AlBr_ads + H_ads → Al_ads + HBr_ads on aluminum-terminated Al3Ti(110) was studied in r2SCAN+rVV10//rev-vdW-DF2 (remark: the same calculation in rev-vdW-DF2 missed its lab check; only an estimate, as no saddle converged), where its E_a relative to separately adsorbed reactants equals 2.02 eV.